Sc4Hf3Zr2 in No. 156; r²SCAN; crystallographic density D_x: 7.00 g/cm^3
BaAg2SiTe3S in No. 8; r2SCAN+rVV10; crystallographic density D_x: 5.61 g/cm^3
Ti4Zn3 in No. 191; r²SCAN; crystallographic density D_x: 5.97 g/cm^3
Ag5Bi2F12 in No. 12; r²SCAN; crystallographic density D_x: 7.21 g/cm^3
Sr2Pt4ZnIn3 in P-4m2; r²SCAN; crystallographic density D_x: 10 g/cm^3
SrLaMnFeO6 in No. 8; r2SCAN+U; crystallographic density D_x: 6.21 g/cm^3
BaYFe4O7 in C2; r2SCAN+U; crystallographic density D_x: 5.21 g/cm^3
Ba2ZnMoN4 in Pmmn; r²SCAN (remark: elastically unstable); crystallographic density D_x: 5.88 g/cm^3
Zr4TiNi in No. 124; r²SCAN; crystallographic density D_x: 6.46 g/cm^3
UNi4In in No. 216; r²SCAN; crystallographic density D_x: 11.4 g/cm^3
Ba2BiSbO6 in Pn-3; r²SCAN; crystallographic density D_x: 7.39 g/cm^3
PuAu2Si2 in I4/mmm; r²SCAN; crystallographic density D_x: 12.3 g/cm^3